{"formula": "Bi2AsS2", "sg": "C2/m", "case": "holes", "xc": "r2SCAN + spin-orbit coupling", "remark": "The undoped crystal's own electrons and holes change the coefficient by 10 μV/K or more up to 10¹⁹ per cm³ at 300 K, up to 10¹⁹ at 600 K and up to 10²⁰ at 900 K, and the second set's often at heavier doping and lower temperature too. Those values, of which some even have their sign reversed, hang on the gap, and on giving electrons and holes the same relaxation time. r2SCAN usually makes a gap too narrow. HSE06 gives these bands a gap of 0.12 eV", "Seebeck coefficient at 900 K (doping 1e+18 per cm³) [μV/K]": -45, "Seebeck coefficient at 900 K (doping 1e+19 per cm³) [μV/K]": -25, "Seebeck coefficient at 900 K (doping 1e+20 per cm³) [μV/K]": 88, "Seebeck coefficient at 900 K (doping 1e+21 per cm³) [μV/K]": 51}
{"formula": "Ca3SiO4Br2", "sg": "P-1", "case": "electrons", "xc": "r2SCAN + spin-orbit coupling", "Seebeck coefficient at 900 K (doping 1e+18 per cm³) [μV/K]": -525, "Seebeck coefficient at 900 K (doping 1e+19 per cm³) [μV/K]": -328, "Seebeck coefficient at 900 K (doping 1e+20 per cm³) [μV/K]": -150}